DFT results

monoclinic ZrO$_2$ of space group P21/c doped with Y (6.25% of cation sites) and Ce (3.12% of cation sites), compensated by vacancies on 1.56% of O sites (stress-free, one quasi-random Zr29Y2CeO63 cell) was studied in r²SCAN, where its shortest edge of the pseudocubic cell equals 5.182 Å, its middle edge of the pseudocubic cell equals 5.243 Å and its longest edge of the pseudocubic cell equals 5.347 Å. Ti-substituted Hf$_{0.5}$Zr$_{0.5}$O$_2$ with the tetragonal P42/nmc structure and an Ti cation fraction of 9.38% (stress-free, one quasi-random Zr15Hf14Ti3O64 cell) was studied in HSE (remark: not checked against measurements; the tetragonal cell is distorted, and is tetragonal only on average), where its shortest edge of the pseudocubic cell equals 5.048 Å, its middle edge of the pseudocubic cell equals 5.084 Å and its longest edge of the pseudocubic cell equals 5.237 Å. Bi-doped tetragonal (P42/nmc) Hf$_{0.5}$Zr$_{0.5}$O$_2$ with Bi on 18.8% of cation sites and compensating vacancies on 4.69% of O sites (stress-free, one quasi-random Hf13Zr13Bi6O61 cell) was studied in r2SCAN+rVV10 (remark: not checked against measurements; the tetragonal cell is distorted, and is tetragonal only on average), where its shortest edge of the pseudocubic cell equals 5.165 Å, its middle edge of the pseudocubic cell equals 5.172 Å and its longest edge of the pseudocubic cell equals 5.201 Å. Within HSE, (Sc, Ta) co-doped monoclinic HfO$_2$ (P21/c) with 6.25% Sc and 6.25% Ta on the cation sites (stress-free, one quasi-random Hf28Sc2Ta2O64 cell) (remark: not checked against measurements) is found to have a shortest edge of the pseudocubic cell of 5.115 Å, a middle edge of the pseudocubic cell of 5.162 Å and a longest edge of the pseudocubic cell of 5.292 Å. the P42/nmc tetragonal modification of HfO$_2$ (clamped to the polar phase's (111) plane at -3% biaxial strain, in its own lowest orientation) was studied in r²SCAN (remark: not checked against measurements; the tetragonal cell is distorted, and is tetragonal only on average), where its shortest edge of the pseudocubic cell equals 5.134 Å, its middle edge of the pseudocubic cell equals 5.147 Å and its longest edge of the pseudocubic cell equals 5.412 Å. Within GGA-PBEsol, Ge-substituted ZrO$_2$ with the tetragonal P42/nmc structure and an Ge cation fraction of 25% (stress-free, one quasi-random Zr24Ge8O64 cell) (remark: not checked against measurements; the tetragonal cell is distorted, and is tetragonal only on average) is found to have a shortest edge of the pseudocubic cell of 5.005 Å, a middle edge of the pseudocubic cell of 5.034 Å and a longest edge of the pseudocubic cell of 5.248 Å. tetragonal (P42/nmc) ZrO2 with Ba on 3.12% of the cation sites and compensating vacancies on 1.56% of the O sites (clamped to the polar phase's (001) plane at -2% biaxial strain, in its own lowest orientation, one quasi-random Zr31BaO63 cell) was studied in r²SCAN (remark: not checked against measurements), where its shortest edge of the pseudocubic cell equals 4.973 Å, its middle edge of the pseudocubic cell equals 5.202 Å and its longest edge of the pseudocubic cell equals 5.268 Å. Within LDA, Hf$_{0.5}$Zr$_{0.5}$O$_2$, antipolar o-phase (Pbca), Sn on 6.25% of cation sites, 3.12% of O sites vacant and uncompensated (stress-free, one quasi-random Hf15Zr15Sn2O62 cell) (remark: not checked against measurements) is found to have a shortest edge of the pseudocubic cell of 4.948 Å, a middle edge of the pseudocubic cell of 5.041 Å and a longest edge of the pseudocubic cell of 5.201 Å. Within GGA-PBEsol, Mg-doped monoclinic HfO$_2$ (P21/c) with Mg on 3.12% of cation sites and charge-compensating vacancies on 1.56% of O sites (clamped to the polar phase's (111) plane at +1% biaxial strain, in its own lowest orientation, one quasi-random Hf31MgO63 cell) (remark: not checked against measurements) is found to have a shortest edge of the pseudocubic cell of 4.912 Å, a middle edge of the pseudocubic cell of 5.063 Å and a longest edge of the pseudocubic cell of 5.277 Å. ZrO$_2$ with the monoclinic P21/c structure and 6.25% cationic substitution by Si (clamped to the polar phase's (001) plane at -1% biaxial strain, in its own lowest orientation, one quasi-random Zr30Si2O64 cell) was studied in r²SCAN (remark: not checked against measurements; the monoclinic phase is strongly distorted), where its shortest edge of the pseudocubic cell equals 5.009 Å, its middle edge of the pseudocubic cell equals 5.275 Å and its longest edge of the pseudocubic cell equals 5.420 Å. Within r²SCAN, the antipolar Pbca phase of HfO$_2$ with 6.25% Ce substitution on the cation sublattice (clamped to the polar phase's (001) plane at -2% biaxial strain, in its own lowest orientation, one quasi-random Hf30Ce2O64 cell) (remark: not checked against measurements) is found to have a shortest edge of the pseudocubic cell of 4.957 Å, a middle edge of the pseudocubic cell of 5.163 Å and a longest edge of the pseudocubic cell of 5.258 Å. Within HSE, monoclinic ZrO$_2$ of space group P21/c doped with Al (6.25% of cation sites) and Ga (6.25% of cation sites), compensated by vacancies on 3.12% of O sites (stress-free, one quasi-random Zr28Al2Ga2O62 cell) (remark: not checked against measurements) is found to have a shortest edge of the pseudocubic cell of 5.117 Å, a middle edge of the pseudocubic cell of 5.148 Å and a longest edge of the pseudocubic cell of 5.303 Å. Within r²SCAN, monoclinic (P21/c) Hf0.25Zr0.75O2 with Ce on 3.12% of the cation sites (stress-free, one quasi-random Zr24Hf7CeO64 cell) is found to have a shortest edge of the pseudocubic cell of 5.159 Å, a middle edge of the pseudocubic cell of 5.225 Å and a longest edge of the pseudocubic cell of 5.334 Å. Within r²SCAN, (Y, Nb) co-doped monoclinic HfO$_2$ (P21/c) with 6.25% Y and 6.25% Nb on the cation sites (clamped to the polar phase's (001) plane at 0% biaxial strain, in its own lowest orientation, one quasi-random Hf28Y2Nb2O64 cell) (remark: not checked against measurements) is found to have a shortest edge of the pseudocubic cell of 5.043 Å, a middle edge of the pseudocubic cell of 5.257 Å and a longest edge of the pseudocubic cell of 5.285 Å. Within r²SCAN, antipolar orthorhombic HfO$_2$ (Pbca) with 6.25 cat.% La, 6.25 cat.% Al and charge-compensating oxygen vacancies (3.12% of O sites) (stress-free, one quasi-random Hf28La2Al2O62 cell) (remark: not checked against measurements) is found to have a shortest edge of the pseudocubic cell of 5.040 Å, a middle edge of the pseudocubic cell of 5.111 Å and a longest edge of the pseudocubic cell of 5.201 Å. Ca-doped tetragonal (P42/nmc) Hf$_{0.5}$Zr$_{0.5}$O$_2$ with Ca on 6.25% of cation sites and compensating vacancies on 3.12% of O sites (stress-free, one quasi-random Hf15Zr15Ca2O62 cell) was studied in LDA (remark: not checked against measurements; the tetragonal cell is distorted, and is tetragonal only on average), where its shortest edge of the pseudocubic cell equals 5.051 Å, its middle edge of the pseudocubic cell equals 5.056 Å and its longest edge of the pseudocubic cell equals 5.090 Å. Er-doped monoclinic ZrO$_2$ (P21/c) with Er on 6.25% of cation sites and charge-compensating vacancies on 1.56% of O sites (clamped to the polar phase's (001) plane at 0% biaxial strain, in its own lowest orientation, one quasi-random Zr30Er2O63 cell) was studied in LDA (remark: not checked against measurements), where its shortest edge of the pseudocubic cell equals 5.030 Å, its middle edge of the pseudocubic cell equals 5.219 Å and its longest edge of the pseudocubic cell equals 5.263 Å. Be-doped monoclinic ZrO$_2$ (P21/c) with Be on 3.12% of cation sites and charge-compensating vacancies on 1.56% of O sites (clamped to the polar phase's (111) plane at +2% biaxial strain, in its own lowest orientation, one quasi-random Zr31BeO63 cell) was studied in LDA (remark: not checked against measurements), where its shortest edge of the pseudocubic cell equals 4.916 Å, its middle edge of the pseudocubic cell equals 5.077 Å and its longest edge of the pseudocubic cell equals 5.298 Å. undoped tetragonal HfO$_2$ (P42/nmc) with charge-uncompensated vacancies on 1.56% of O sites (clamped to the polar phase's (111) plane at 0% biaxial strain, in its own lowest orientation, Hf32O63 cell) was studied in r2SCAN+rVV10 (remark: not checked against measurements), where its shortest edge of the pseudocubic cell equals 5.040 Å, its middle edge of the pseudocubic cell equals 5.042 Å and its longest edge of the pseudocubic cell equals 5.178 Å. Within LDA, orthorhombic antipolar Hf$_{0.5}$Zr$_{0.5}$O$_2$ (space group No. 61, Pbca) containing indium on 3.12% and tantalum on 3.12% of its cation sites (stress-free, one quasi-random Hf15Zr15InTaO64 cell) (remark: not checked against measurements) is found to have a shortest edge of the pseudocubic cell of 4.966 Å, a middle edge of the pseudocubic cell of 5.016 Å and a longest edge of the pseudocubic cell of 5.191 Å. Within LDA, Ti-substituted HfO$_2$ with the tetragonal P42/nmc structure and an Ti cation fraction of 6.25% (clamped to the polar phase's (111) plane at -3% biaxial strain, in its own lowest orientation, one quasi-random Hf30Ti2O64 cell) (remark: not checked against measurements; the tetragonal cell is distorted, and is tetragonal only on average) is found to have a shortest edge of the pseudocubic cell of 5.018 Å, a middle edge of the pseudocubic cell of 5.031 Å and a longest edge of the pseudocubic cell of 5.221 Å. undoped tetragonal Hf$_{0.5}$Zr$_{0.5}$O$_2$ (P42/nmc) with charge-uncompensated vacancies on 6.25% of O sites (stress-free, one quasi-random Hf16Zr16O60 cell) was studied in r²SCAN (remark: not checked against measurements), where its shortest edge of the pseudocubic cell equals 5.066 Å, its middle edge of the pseudocubic cell equals 5.072 Å and its longest edge of the pseudocubic cell equals 5.191 Å. the antipolar Pbca phase of Hf$_{0.5}$Zr$_{0.5}$O$_2$ with 6.25% Ce substitution on the cation sublattice (clamped to the polar phase's (111) plane at 0% biaxial strain, in its own lowest orientation, one quasi-random Hf15Zr15Ce2O64 cell) was studied in GGA-PBEsol (remark: not checked against measurements), where its shortest edge of the pseudocubic cell equals 5.048 Å, its middle edge of the pseudocubic cell equals 5.082 Å and its longest edge of the pseudocubic cell equals 5.250 Å. Within LDA, P21/c monoclinic HfO$_2$ with cation-site Al (6.25%) and anion-site F (3.12%) (stress-free, one quasi-random Hf30Al2O62F2 cell) (remark: not checked against measurements) is found to have a shortest edge of the pseudocubic cell of 5.040 Å, a middle edge of the pseudocubic cell of 5.099 Å and a longest edge of the pseudocubic cell of 5.228 Å. the P42/nmc tetragonal modification of Hf$_{0.5}$Zr$_{0.5}$O$_2$ (clamped to the polar phase's (001) plane at -1% biaxial strain, in its own lowest orientation, one quasi-random Hf16Zr16O64 cell) was studied in LDA (remark: not checked against measurements), where its shortest edge of the pseudocubic cell equals 4.947 Å, its middle edge of the pseudocubic cell equals 5.032 Å and its longest edge of the pseudocubic cell equals 5.146 Å. Ti-substituted Pca2₁ ZrO$_2$, 6.25% of cation sites (clamped to the polar phase's (001) plane at +2% biaxial strain, in its own lowest orientation, one quasi-random Zr30Ti2O64 cell) was studied in r²SCAN (remark: not checked against measurements), where its shortest edge of the pseudocubic cell equals 5.006 Å, its middle edge of the pseudocubic cell equals 5.154 Å and its longest edge of the pseudocubic cell equals 5.394 Å. Ga-doped monoclinic ZrO$_2$ (P21/c) with Ga on 12.5% of cation sites and charge-compensating vacancies on 3.12% of O sites (clamped to the polar phase's (111) plane at +2% biaxial strain, in its own lowest orientation, one quasi-random Zr28Ga4O62 cell) was studied in GGA-PBEsol (remark: not checked against measurements), where its shortest edge of the pseudocubic cell equals 4.937 Å, its middle edge of the pseudocubic cell equals 5.145 Å and its longest edge of the pseudocubic cell equals 5.304 Å. Within HSE, (Ba, Nb) co-doped monoclinic HfO$_2$ (P21/c) with 3.12% Ba and 6.25% Nb on the cation sites (stress-free, one quasi-random Hf29Nb2BaO64 cell) (remark: not checked against measurements) is found to have a shortest edge of the pseudocubic cell of 5.146 Å, a middle edge of the pseudocubic cell of 5.188 Å and a longest edge of the pseudocubic cell of 5.315 Å. Within r²SCAN, Pbcn-phase HfO$_2$ with Be substituting 6.25% of the cations, compensated by O vacancies at 3.12% of O sites (stress-free, one quasi-random Hf30Be2O62 cell) (remark: not checked against measurements) is found to have a shortest edge of the pseudocubic cell of 4.967 Å, a middle edge of the pseudocubic cell of 5.181 Å and a longest edge of the pseudocubic cell of 5.646 Å. polar orthorhombic (Pca21) ZrO2 with Ca on 3.12% of the cation sites and compensating vacancies on 1.56% of the O sites (clamped to the polar phase's (111) plane at 0% biaxial strain, in its own lowest orientation, one quasi-random Zr31CaO63 cell) was studied in r2SCAN+rVV10 (remark: not checked against measurements), where its shortest edge of the pseudocubic cell equals 5.067 Å, its middle edge of the pseudocubic cell equals 5.102 Å and its longest edge of the pseudocubic cell equals 5.273 Å. (Gd, Nb) co-doped monoclinic Hf$_{0.5}$Zr$_{0.5}$O$_2$ (P21/c) with 12.5% Gd and 12.5% Nb on the cation sites (stress-free, one quasi-random Hf12Zr12Gd4Nb4O64 cell) was studied in r²SCAN (remark: not checked against measurements), where its shortest edge of the pseudocubic cell equals 5.158 Å, its middle edge of the pseudocubic cell equals 5.238 Å and its longest edge of the pseudocubic cell equals 5.337 Å. Within HSE, P21/c HfO$_2$ doped with 6.25% Si on cation sites, the dopants filling adjacent cation planes in turn perpendicular to the b axis of the polar phase (stress-free, Hf30Si2O64 cell) (remark: not checked against measurements) is found to have a shortest edge of the pseudocubic cell of 5.100 Å, a middle edge of the pseudocubic cell of 5.120 Å and a longest edge of the pseudocubic cell of 5.332 Å.